| crystal | symmetry | system | theory | calculated band gap [eV] |
|---|---|---|---|---|
| BaMgS$_2$(010) | Pmmn | 12.5 Å thick | r2SCAN+D4+SOC | 2.43 |